DFT results

Formula	Space group	System	Method	Result
NbPd5Zn	P4/mmm	-	r2SCAN-L	DOS near E$_F$ (about ±0.4 eV) 0.259 states/eV per atom
Sc4IrCu2In	R-3m	-	HISS	DOS near E$_F$ (about ±0.4 eV) 0.456 states/eV per atom
TaNbMoMn	F$\bar{4}$3m	neutral manganese on the molybdenum site, 32-atom supercell	GGA-PBEsol	DOS near E$_F$ (about ±0.4 eV) 0.672 states/eV per atom
orthorhombic lanthanum iron oxide	-	zirconium atom occupying a lanthanum lattice site, 1 out of 8	r²SCAN	DOS near E$_F$ (about ±0.4 eV) 0.228 states/eV per atom; spin polarization around the Fermi energy -88.62 %; net spin magnetization integrated over the cell 39 μB; highest spin moment of any atom 4.015 μB